Calculated properties

When an isolated O impurity in CePmN2 in Fd-3m is calculated with DFT (r2SCAN), the heat of solution of oxygen on the nitrogen sublattice is -6.53 eV, the solution energy of O on the N site at saturation is 0.02 eV and the misfit volume of substitutional oxygen on the nitrogen sublattice is -0.1 Å3. When an isolated O impurity in LaTiN2 in Pmmn is calculated with DFT (r2SCAN), the heat of solution of oxygen on the nitrogen sublattice is -5.60 eV, the solution energy of O on the N site at saturation is 0.93 eV and the misfit volume of substitutional oxygen on the nitrogen sublattice is -1.5 Å3. We ran DFT (r2SCAN) on an isolated O impurity in Sc5Ti4N7 in R-3m and found that its heat of solution of oxygen on the nitrogen sublattice is -7.07 eV, its solution energy of O on the N site at saturation is -0.06 eV and its misfit volume of substitutional oxygen on the nitrogen sublattice is -1.3 Å3. We ran DFT (r2SCAN) on an isolated O impurity in Th4TiN5 in Pmmn and found that its heat of solution of oxygen on the nitrogen sublattice is -5.36 eV, its solution energy of O on the N site at saturation is 0.66 eV and its misfit volume of substitutional oxygen on the nitrogen sublattice is -1.9 Å3. When a dilute O solute in Sc8Hf2N9 in R-3m is calculated with DFT (r2SCAN), the heat of solution of oxygen on the nitrogen sublattice is -7.58 eV, the solution energy of O on the N site at saturation is -0.57 eV and the misfit volume of substitutional oxygen on the nitrogen sublattice is -1.5 Å3. We ran DFT (PBEsol) on an isolated O impurity in SmZrN2 in R-3m and found that its heat of solution of oxygen on the nitrogen sublattice is -6.27 eV, its solution energy of O on the N site at saturation is 0.16 eV and its misfit volume of substitutional oxygen on the nitrogen sublattice is -1.9 Å3. When an isolated O impurity in Sc2HfN3 in P-3m1 is calculated with DFT (r2SCAN), the heat of solution of oxygen on the nitrogen sublattice is -7.08 eV, the solution energy of O on the N site at saturation is -1.00 eV and the misfit volume of substitutional oxygen on the nitrogen sublattice is -1.2 Å3. When a dilute O solute in Sc2MgN in R-3m is calculated with DFT (r2SCAN), the heat of solution of oxygen on the nitrogen sublattice is -6.73 eV, the solution energy of O on the N site at saturation is 0.28 eV and the misfit volume of substitutional oxygen on the nitrogen sublattice is -1.9 Å3.